First-principles data

BaAg₂SiSe₄ in No. 23 by HSE06 -> average volume per atom 26.6 Å³ per atom
BaMg2P2 in I4/mmm by vdW-DF2 -> average volume per atom 25.3 Å³ per atom
ScMgLa2 in Pmm2 by MS0 -> average volume per atom 29.5 Å³ per atom
LiZn2GaS4 in I-42m, at 10 GPa by r2SCAN -> average volume per atom 17.4 Å³ per atom